Calculated properties

## BiZn2VO6 in P-1
DFT-r2SCAN results
electronic dielectric permittivity ε_el (r2SCAN meta-GGA): 4.60

## GaAlP2 in P-4m2
DFT-r2SCAN results
electronic dielectric permittivity ε_el (r2SCAN meta-GGA): 8.33

## MgZn2Se3 in No. 36
DFT-r2SCAN results
electronic dielectric permittivity ε_el (r2SCAN meta-GGA): 5.50

## GaAl3As4 in No. 215
DFT-r2SCAN results
electronic dielectric permittivity ε_el (r2SCAN meta-GGA): 8.90